Simulation summary

Crystal; System; Theory; Remark; Thermochemical threshold at 0 K [eV]
the gas-phase dissociative electron attachment e⁻ + MoO(NMe2)2 → MoO(NMe2)⁻ + NMe2; -; B2GP-PLYP-D3(BJ)//ωB97X-D3(BJ); "not checked against measurements; spin-contaminated"; 2.78
gas-phase dissociative electron attachment e⁻ + GaMe2(NHMe) → GaMe2 + NHMe⁻; -; B2GP-PLYP-D3(BJ)//ωB97X-D3(BJ); not checked against measurements; 3.34
dissociative ionization of gaseous SnCl2(NH2)2 into SnCl(NH2)2 + Cl⁺ + 2 e⁻ by electron impact; -; PBE0-D3(BJ)//ωB97X-D3(BJ); not checked against measurements; 16.67
gas-phase dissociative electron attachment e⁻ + EtCOMe → CH3CHC(O)CH3 + H⁻; parent molecule: 2-butanone; ωB97M-V//ωB97X-D3(BJ); not checked against measurements; 3.05
gas-phase DEA reaction InCl3(AsH3) + e⁻ → InCl2(AsH3)⁻ + Cl; -; PBE0-D3(BJ)//ωB97X-D3(BJ); not checked against measurements; 0.80
the gas-phase dissociative ionization e⁻ + SBr2 → SBr + Br⁺ + 2 e⁻; -; B2GP-PLYP-D3(BJ)//ωB97X-D3(BJ); not checked against measurements; 13.66
the gas-phase dissociative ionization e⁻ + PH2(NEtMe) → PH(NEtMe)⁺ + H + 2 e⁻; -; PBE0-D3(BJ)//ωB97X-D3(BJ); not checked against measurements; 9.66
polar dissociation of an isolated OsO3 molecule to OsO2⁺ and O⁻ by electron impact; -; ωB97M-V//ωB97X-D3(BJ); "not checked against measurements; spin-contaminated"; 14.50
the gas-phase dissociative ionization e⁻ + pyridazine → C4H3N2⁺ (SMILES [c]1ccnnc1) + H + 2 e⁻; -; B2GP-PLYP-D3(BJ)//ωB97X-D3(BJ); this method's mean absolute error is over its lab check's limit; 13.16
gas-phase dissociative electron attachment e⁻ + LaMe3 → LaMe2⁻ + CH3; -; B2GP-PLYP-D3(BJ)//ωB97X-D3(BJ); not checked against measurements; 1.83
gas-phase dissociative ionization e⁻ + Cu(thd) → Cu + thd⁺ (rearranged) + 2 e⁻; thd: 2,2,6,6-tetramethyl-3,5-heptanedionato; ωB97M-V//ωB97X-D3(BJ); not checked against measurements; 9.50
the gas-phase ion-pair formation e⁻ + NiCpF → NiF⁻ + Cp⁺ + e⁻; -; PBE0-D3(BJ)//ωB97X-D3(BJ); "not checked against measurements; a ground state's spin is unsure"; 10.43
the gas-phase dissociative ionization e⁻ + CuFCl → CuCl⁺ + F + 2 e⁻; -; ωB97M-V//ωB97X-D3(BJ); not checked against measurements; 13.35
gas-phase dissociative ionization e⁻ + SiMe3(OPh) → SiMe2(OPh)⁺ + CH3 + 2 e⁻; -; B2GP-PLYP-D3(BJ)//ωB97X-D3(BJ); not checked against measurements; 9.90
gas-phase dissociative ionization e⁻ + InMe2(NHMe) → InMe(NHMe) + CH3⁺ + 2 e⁻; -; B2GP-PLYP-D3(BJ)//ωB97X-D3(BJ); not checked against measurements; 12.42
gas-phase ion-pair formation e⁻ + SiH2Et2 → SiH2Et⁻ + C2H5⁺ + e⁻; -; r2SCAN-D4//ωB97X-D3(BJ); not checked against measurements; 10.51
the gas-phase ion-pair formation e⁻ + SO2Br2 → SOBr2⁺ + O⁻ + e⁻; -; CCSD(T)//ωB97X-D3(BJ); not checked against measurements; 12.82
dissociative ionization of gaseous HfH2F2 into HfHF2 + H⁺ + 2 e⁻ by electron impact; -; PBE0-D3(BJ)//ωB97X-D3(BJ); not checked against measurements; 16.93
dissociative ionization of gaseous ReI5 into ReI4 + I⁺ + 2 e⁻ by electron impact; -; PBE0-D3(BJ)//ωB97X-D3(BJ); "not checked against measurements; includes a large, rough spin-orbit shift"; 11.91
gas-phase dissociative ionization e⁻ + SiH3(CH2Ph) → SiH2(CH2Ph)⁺ (rearranged) + H + 2 e⁻; -; PBE0-D3(BJ)//ωB97X-D3(BJ); not checked against measurements; 10.08
Bi(SH)⁺ + SH⁻ channel in the electron-impact ion-pair dissociation of gas-phase Bi(SH)2; -; CCSD(T)//ωB97X-D3(BJ); not checked against measurements; 7.40
the gas-phase dissociative ionization e⁻ + GeH(OMe)2 → GeH(OMe) + OCH3⁺ (rearranged) + 2 e⁻; -; B2GP-PLYP-D3(BJ)//ωB97X-D3(BJ); not checked against measurements; 9.37
the gas-phase dissociative ionization e⁻ + ReF2 → ReF + F⁺ + 2 e⁻; -; B2GP-PLYP-D3(BJ)//ωB97X-D3(BJ); "not checked against measurements; a ground state's spin is unsure"; 22.66
dissociative attachment process e + InCl(NH3) → Cl⁻ + In(NH3) in the gas phase; -; ωB97M-V//ωB97X-D3(BJ); not checked against measurements; 0.99
Co(CO)3⁺ + SiH3⁻ channel in the electron-impact ion-pair dissociation of gas-phase Co(SiH3)(CO)3; -; r2SCAN-D4//ωB97X-D3(BJ); "not checked against measurements; the double hybrid and the other functionals disagree"; 8.85
the gas-phase dissociative electron attachment e⁻ + IBr → I + Br⁻; -; r2SCAN-D4//ωB97X-D3(BJ); not checked against measurements; -1.54
gas-phase dissociative electron attachment e⁻ + GeCl2(OEt) → GeCl(OEt) + Cl⁻; -; r2SCAN-D4//ωB97X-D3(BJ); not checked against measurements; -1.51
ionizing collision of an electron with a free MnI molecule yielding Mn + I⁺ + 2e; -; B2GP-PLYP-D3(BJ)//ωB97X-D3(BJ); "not checked against measurements; includes a large, rough spin-orbit shift"; 12.45
gas-phase dissociative ionization e⁻ + TiCp2Me → TiCpMe + Cp⁺ + 2 e⁻; -; B2GP-PLYP-D3(BJ)//ωB97X-D3(BJ); not checked against measurements; 12.30
dissociative attachment process e + ZnClI → Cl⁻ + ZnI in the gas phase; -; PBE0-D3(BJ)//ωB97X-D3(BJ); not checked against measurements; 0.72
gas-phase dissociative electron attachment e⁻ + YCl3(OMe2) → YCl3⁻ + Me2O; -; B2GP-PLYP-D3(BJ)//ωB97X-D3(BJ); not checked against measurements; 0.00
gas-phase dissociative ionization e⁻ + iPrOH → CH3CHOH + CH3⁺ + 2 e⁻; parent molecule: isopropanol; PBE0-D3(BJ)//ωB97X-D3(BJ); -; 13.50